Simulation summary

| Formula | Symmetry | Theory | Plasma frequency [eV] | Rms Fermi velocity [×10⁵ m/s] | Resistivity times mean free path [×10⁻¹⁶ Ω m²] | Lowest plasma frequency [eV] | Highest plasma frequency [eV] | Resistivity times mean free path along best axis [×10⁻¹⁶ Ω m²] |
|---|---|---|---|---|---|---|---|---|
| Mg2Pd5Sb2 | P4/mmm | r2SCAN | 4.30 | 6.57 | 18.8 | 4.16 | 4.37 | 17.5 |